Calculated properties

Within transition-state theory on rev-vdW-DF2//r²SCAN+rVV10 (no better than guessing on published processes), the initial uptake of tricarbonyl(1,3-cyclohexadiene)ruthenium after the inhibitor bis(dimethylamino)dimethylsilane (100 Pa; a layer with a one-molecule gap in each cell wherever it stays) on pristine TiN(100) compared to amorphous Si₃N₄ bearing NH₂ (4.3 nm⁻²) and NH (4.3 nm⁻²) (10 Pa precursor partial pressure) (remark: this method missed its lab check on sticking probabilities; first steps on ideal surfaces, not a film's selectivity; one patch of a glass that a learned potential made; the limits are for a further step that takes 1 s or no time; the slab has a lower form; this approach missed its lab check on selectivity; uptake on TiN(100) is rough) is found to have a log₁₀ of uptake rate on TiN(100) over Si₃N₄ (lower limit, 150 °C) of 9.7, a log₁₀ of uptake rate on TiN(100) over Si₃N₄ (lower limit, 250 °C) of 7.6, a log₁₀ of uptake rate on TiN(100) over Si₃N₄ (lower limit, 350 °C) of 6.2, an upper end of the estimated range of log10 of the TiN(100)-to-Si₃N₄ uptake rate ratio at 150 °C of 14.7, an upper end of the estimated range of log10 of the TiN(100)-to-Si₃N₄ uptake rate ratio at 250 °C of 11.5 and an upper end of the estimated range of log10 of the TiN(100)-to-Si₃N₄ uptake rate ratio at 350 °C of 9.3.